Calculations on Cs2CaCd2Se4 in C2/m (-2% biaxial strain in the (010) plane) with DFT-PBEsol yield an E(ε) − E(0) of 3.740 meV atom⁻¹ and a direction-averaged in-plane stress σip (positive for tension) of -0.987 GPa.

Calculations on orthorhombic ordered Cd0.2Hg0.8Se0.6Te0.4 in Imm2 (+0.8% isotropic strain within the (001) plane) with SOGGA yield an E(ε) − E(0) of 0.422 meV atom⁻¹ and a direction-averaged in-plane stress σip (positive for tension) of 0.285 GPa.

Calculations on cubic Mn2CoAl in F-43m (+1.5% isotropic strain within the (110) plane) with PET-OMat-S+D3(BJ) (machine-learned potential) yield an E(ε) − E(0) of 6.572 meV atom⁻¹ and a direction-averaged in-plane stress σip (positive for tension) of 5.991 GPa.

Calculations on BaCrNiAs2 in I-4m2 (+1.2% biaxial strain in the (100) plane) with PET-OMat-S (machine-learned potential) yield an E(ε) − E(0) of 2.149 meV atom⁻¹ and a direction-averaged in-plane stress σip (positive for tension) of 1.388 GPa.

Calculations on tetragonal ordered In0.5Al0.5P0.25As0.75 in P-4m2 (+1% isotropic strain within the (110) plane) with DFT (r2SCAN) yield an E(ε) − E(0) of 1.551 meV atom⁻¹ and a direction-averaged in-plane stress σip (positive for tension) of 0.987 GPa.

With DFT (r2SCAN), we obtain for rhombohedral ordered Cd0.4Mg0.6S0.4Te0.6 in R3m (under biaxial strain of +2% in the (0001) plane, other dimensions fixed) an E(ε) − E(0) of 7.280 meV atom⁻¹ and a direction-averaged in-plane stress σip (positive for tension) of 1.863 GPa.

Calculations on rhombohedral ordered Ga0.5Al0.5O in R-3m (-2.4% uniaxial deformation along [1-100]) with PET-MAD-S 1.6 (machine-learned potential) yield an E(ε) − E(0) of 6.395 meV atom⁻¹ and a uniaxial stress (+ tensile, − compressive) of -8.547 GPa.

Calculations on tetragonal ordered Mg0.5Zn0.5Te in P-4m2 (+1% isotropic strain within the (100) plane) with AM05 yield an E(ε) − E(0) of 1.561 meV atom⁻¹ and a direction-averaged in-plane stress σip (positive for tension) of 0.717 GPa.

With HSE12s, we obtain for TaNbSi2C4 in P3m1 (-3% biaxial strain in the (10-10) plane) an E(ε) − E(0) of 33.12 meV atom⁻¹ and a direction-averaged in-plane stress σip (positive for tension) of -15.24 GPa.

With DFT (r2SCAN), we obtain for rhombohedral ordered PbCdS1.5Se0.5 in R-3m (sheared by +2.4% between the [1-100] and [0001] axes) an E(ε) − E(0) of 1.485 meV atom⁻¹ and a tangential stress of 0.828 GPa.

Calculations on ScO2 in C2/m (+3% uniaxial strain along [100]) with BLYP yield an E(ε) − E(0) of 6.146 meV atom⁻¹ and a uniaxial stress (+ tensile, − compressive) of 6.342 GPa.

With SevenNet-l3i5 (machine-learned potential), we obtain for eta-AuSn4 in Ccce (under biaxial strain of +1.6% in the (010) plane, other dimensions fixed) an E(ε) − E(0) of 3.328 meV atom⁻¹ and a direction-averaged in-plane stress σip (positive for tension) of 1.193 GPa.

With DFT (r2SCAN), we obtain for Si3Ge2Sn in I-4m2 (-1.2% uniaxial strain along [001]) an E(ε) − E(0) of 1.119 meV atom⁻¹ and a uniaxial stress (+ tensile, − compressive) of -1.237 GPa.

Calculations on cubic Cu7Si in Fm-3m (-1% uniaxial deformation along [110]) with PET-OMAD-S (machine-learned potential) yield an E(ε) − E(0) of 0.515 meV atom⁻¹ and a uniaxial stress (+ tensile, − compressive) of -1.470 GPa.

With DFT-PBEsol, we obtain for monoclinic Sn3Pb3S2Se4 in C2 (+1% isotropic strain within the (010) plane) an E(ε) − E(0) of 1.678 meV atom⁻¹ and a direction-averaged in-plane stress σip (positive for tension) of 1.004 GPa.

With GFN1-xTB (tight binding), we obtain for monoclinic Ga2O3 (-1.6% uniaxial deformation along [100]) an E(ε) − E(0) of 0.867 meV atom⁻¹ and a uniaxial stress (+ tensile, − compressive) of -1.601 GPa.

With DFT (r2SCAN), we obtain for rhombohedral La6MoO12 in R-3 (+1.5% isotropic strain within the (10-10) plane) an E(ε) − E(0) of 4.379 meV atom⁻¹ and a direction-averaged in-plane stress σip (positive for tension) of 2.853 GPa.

Calculations on hexagonal SrMgAl4 in P6/mmm (under uniaxial strain of +2% in the [11-20] direction, other dimensions fixed) with SCAN (remark: doubtful: the k-mesh, or the interpolation on it, may be too coarse) yield an E(ε) − E(0) of 2.049 meV atom⁻¹ and a uniaxial stress (+ tensile, − compressive) of 1.401 GPa.

Calculations on orthorhombic YSeI in Pmmn (-3% isotropic strain within the (001) plane) with optB88-vdW yield an E(ε) − E(0) of 16.91 meV atom⁻¹ and a direction-averaged in-plane stress σip (positive for tension) of -2.599 GPa.

Calculations on trigonal BaCa2P2 in P-3m1 (under uniaxial strain of +3% in the [11-20] direction, other dimensions fixed) with DFT (LDA) yield an E(ε) − E(0) of 5.884 meV atom⁻¹ and a uniaxial stress (+ tensile, − compressive) of 2.240 GPa.

With r2SCAN+D4, we obtain for Be2Zn3Se4Te in R3m (-3% biaxial strain in the (11-20) plane, other dimensions held) an E(ε) − E(0) of 21.15 meV atom⁻¹ and a direction-averaged in-plane stress σip (positive for tension) of -5.618 GPa.

With PET-OMat-S (machine-learned potential), we obtain for orthorhombic Zr3Co4Ge4 in Immm (-1.6% isotropic strain within the (001) plane) an E(ε) − E(0) of 8.343 meV atom⁻¹ and a direction-averaged in-plane stress σip (positive for tension) of -5.669 GPa.

Calculations on TeSe3O in P1 (+1% biaxial strain in the (010) plane) with r2SCAN+D3(BJ)-ATM yield an E(ε) − E(0) of 0.310 meV atom⁻¹ and a direction-averaged in-plane stress σip (positive for tension) of 0.181 GPa.

Calculations on rhombohedral Sc6WO12 in R-3 (sheared by +3.6% between the [1-100] and [0001] axes) with SevenNet-0 (machine-learned potential) yield an E(ε) − E(0) of 3.844 meV atom⁻¹ and a tangential stress of 2.920 GPa.

With PET-OMat-S (machine-learned potential), we obtain for chalcopyrite AgInS2 in I-42d (-3% isotropic strain within the (001) plane) an E(ε) − E(0) of 6.369 meV atom⁻¹ and a direction-averaged in-plane stress σip (positive for tension) of -1.357 GPa.

Calculations on SnPbGe3Si3 in Pm (+1% biaxial strain in the (001) plane) with PET-OMAD-S (machine-learned potential) yield an E(ε) − E(0) of 1.748 meV atom⁻¹ and a direction-averaged in-plane stress σip (positive for tension) of 1.129 GPa.

Calculations on monoclinic ordered Hf0.25Zr0.25Ti0.5NiGe in Pm (sheared by +1.12% between the [010] and [001] axes) with r2SCAN+rVV10 yield an E(ε) − E(0) of 0.572 meV atom⁻¹ and a tangential stress of 1.051 GPa.

Calculations on tetragonal BeNaAgSiSe4 in I-4 (-2.4% uniaxial deformation along [110]) with DFT (r2SCAN) yield an E(ε) − E(0) of 1.132 meV atom⁻¹ and a uniaxial stress (+ tensile, − compressive) of -0.675 GPa.

With DFT-PBEsol, we obtain for ε-FeSi in P213 (+3% isotropic strain within the (001) plane) an E(ε) − E(0) of 25.25 meV atom⁻¹ and a direction-averaged in-plane stress σip (positive for tension) of 12.01 GPa.

With r2SCAN-L, we obtain for cubic ZrPtGe in F-43m (-4.5% isotropic strain within the (001) plane) an E(ε) − E(0) of 47.73 meV atom⁻¹ and a direction-averaged in-plane stress σip (positive for tension) of -8.804 GPa.

Calculations on orthorhombic ordered In0.5Ga0.5P0.5Sb0.5 in Pmm2 (+2% isotropic strain within the (100) plane) with PET-OMat-S (machine-learned potential) yield an E(ε) − E(0) of 6.455 meV atom⁻¹ and a direction-averaged in-plane stress σip (positive for tension) of 1.806 GPa.

With hybrid DFT (HSE06), we obtain for orthorhombic Cu2HgGeS2Te2 in Fmm2 (+0.8% isotropic strain within the (010) plane) an E(ε) − E(0) of 1.010 meV atom⁻¹ and a direction-averaged in-plane stress σip (positive for tension) of 0.822 GPa.